DFT results

reaction of Ta(CH3)3Cl2 with CH3OH to form Ta(CH3O)(CH3)3Cl and HCl in the gas phase; ωB97X-D3(BJ); r(Ta–O) for the bond formed in the first product 1.85 angstrom; Mayer's bond order for the new tantalum-oxygen bond in the first-listed product 1.20; Hirshfeld charge q(Ta) in the first product 0.71 e; new H–Cl bond length in the second product 1.28 angstrom; Mayer's bond order for the new hydrogen-chlorine bond in the second-listed product 0.99
the reactant complex of the gas-phase ligand exchange TaH3(CH3O)2 + AlH3 → TaH4(CH3O) + AlH2(CH3O), singlet; ωB97X-D3(BJ); scissile Ta–O bond distance 1.86 angstrom; Mayer bond order (MBO) of the Ta–O bond cleaved during the reaction 1.19; scissile Al–H bond distance 1.69 angstrom; Mayer bond order (MBO) of the Al–H bond cleaved during the reaction 0.48; r(Ta–H) for the bond made in the reaction 1.94 angstrom; Mayer bond order of the Ta–H bond formed in the reaction 0.45